Simulation summary

At the PET-OMat-S (machine-learned potential) level, CoFe3Ni3 [Cm] shows a formation energy of -0.01 eV/atom.